Calculations on gaseous InMe(NMe2)2 (name: bis(dimethylamido)(methyl)indium) with binary-encounter-Bethe (BEB) theory on Hartree-Fock orbitals with an ωB97M-V threshold (remark: not checked against measurements) yield an electron-impact total ionization cross section (TICS) at 8 eV of 0.118 Å², an electron-impact total ionization cross section (TICS) at 10 eV of 0.693 Å², an electron-impact total ionization cross section (TICS) at 12 eV of 1.58 Å², an electron-impact total ionization cross section (TICS) at 15 eV of 3.40 Å², an electron-impact total ionization cross section (TICS) at 20 eV of 8.12 Å² and an electron-impact total ionization cross section (TICS) at 30 eV of 15.1 Å².
With r2SCAN + Landauer transport, we obtain for the C54 TiSi2(001) / 4 atomic planes of Mo2N (fcc metal with ordered N in half of its octahedral holes)(001) / C54 TiSi2(001) junction (stack read upward, surface cells matched 7:8:7, imposed strain up to 2%, close-packed-row misorientation 14° at the first interface and 14° at the second, lattice constants increasing from a to c) (remark: this method missed its lab check on sharp joins of pure metals; an idealized interface) a resistance-area product of 4.21 fΩ m², a mean electron reflectivity of 69.1 % and a conductance per area from the Landauer formula of 0.1639 ×10¹⁵ S/m².
Calculations on the aqueous cleavage of the Si-Br bond of Si(SiH3)3-Br (a cluster model of silicon after a halogen's etch) by HF (1 further explicit water, etchant at 1 mol/L, associative path) with ωB97M-V/C-PCM//B3LYP-D4 (remark: this method missed its lab check) yield a Gibbs free energy of association of the separated reactants into the reactant complex at 25 °C of 33.6 kJ mol⁻¹, a Gibbs free energy of the first transition state (Si-F bond formation and H transfer) relative to the separated reactants at 25 °C of 43.9 kJ mol⁻¹, a ΔG_IM relative to the sum of the isolated reactants (adduct intermediate, T = 25 °C) of 45.7 kJ mol⁻¹ and a free energy of the product complex with respect to the isolated reactants at 25 °C of 35.4 kJ mol⁻¹.
Calculations on a C atom (bonded to 3 H and Pt; one of 3 alike) of intact adsorbed Pt(MeCp)Me3 on bare α-Al2O3(0001) (coverage 0.73 per nm²) with PBEsol ΔSCF on r2SCAN+rVV10 geometries (remark: its lab check passed, but had no case like this) yield a C 1s binding energy (referenced to the vacuum level of the adsorbate-free surface, calibrated to one measured line) of 289.47 eV.
With HSE06, we obtain for one N atom replacing O in the vicinity of the bixbyite-type In2O3(001)/amorphous Al2O3 interface (depth into In2O3 (bixbyite) from interface 1: 0.1 Å) (remark: one site in one model; this method missed its lab check) a 0/-1 thermodynamic transition level with respect to the VBM of bixbyite In2O3 of 2.07 eV.
Calculations on cluster of 5 Nb atoms on W(110) (most stable structure located, not reacted with the substrate) with PBEsol (remark: the same calculation in r2SCAN+rVV10 missed its lab check; the program warned about an electronic state) yield an E_b = (E_slab + n E_atom − E_cluster/slab)/n of 7.59 eV.
Calculations on N on O's site in amorphous Ga-Zn oxide (Ga:Zn = 5:1) (at an O site originally bonded to Ga at 1.79 Å, Ga at 1.88 Å, Ga at 1.91 Å) with HISS (remark: a learned potential made the glass; not checked against measurements, and a related check on crystals missed; one site in one model) yield an E_c − ε(−1/+1) of 2.41 eV and an ε(−1/+1) − E_v of 1.84 eV.
With r2SCAN with semicore states, we obtain for a Ga atom (bonded to 4 O at 1.83 to 1.91 Å) in amorphous phase of InGaZnO4 (270 K/ps quench) (defect-free, melt-quenched sample 2) (remark: such values missed their lab check; a learned potential made the glass) a NQCC C_Q for Ga-71 of 14.9 MHz.